We ran r²SCAN on Ca2Cu3InGa4 (P-4m2) and found that its bulk modulus is 74 GPa.

We ran HSE on C22H19NOSe (P1) and found that its calculated bandgap energy is 3.0 eV.